Simulation summary

PBE predicts that Sn2SSe in R-3m (-1.5% biaxial strain in the (11-20) plane, other dimensions held) has an energy relative to the unstrained structure of 4.896 meV atom⁻¹ and an average in-plane stress (tensile positive) of -1.996 GPa.
GFN1-xTB (tight binding) gives In2Al3P2As3 in R3m a softest optical mode frequency at q = 0 (negative if unstable) of 11.03 cm⁻¹.